tetragonal ordered AlP0.5As0.5 in #115, -2.4% equibiaxial strain in (001); LDA; calculated band gap: 0.94 eV